First-principles data

the loss of one Mo atom from Mo(PH₃) to give PH₃ in the gas phase was studied in ωB97M-V//ωB97X-D3(BJ) (remark: not checked against measurements; a species has a lower, rearranged form), where its bond strength (BDE, 0 K) equals 0.12 eV. Within PBE0-D3(BJ)//ωB97X-D3(BJ), P(SiH₃)₂(g) dissociating to P(SiH₃)(g) and SiH₃(g) (remark: not checked against measurements) is found to have a bond strength (BDE, 0 K) of 2.90 eV.